Q: What does rVV10 give for a sheet of BiSF [Pnma] (2 layers)?
A: The valence band maximum below the vacuum level is 6.16 eV.

Task: estimate the SCAN+rVV10 result for intermetallic Ca3Pd2Au [P4/mmm] (remark: doubtful: it includes the strain energy of another functional's geometry).
Answer: heat of formation -0.77 eV/atom

Q: What does r²SCAN+D3(BJ) give for the cesium calcium iodide Cs2CaI4 [I4/mmm]?
A: The mean atomic volume is 50.4 Å³ per atom.

Task: estimate the DFT-PBEsol result for the (010) surface of La3In2 [Immm] (3.7 Å film).
Answer: surface energy γ 1.16 J/m2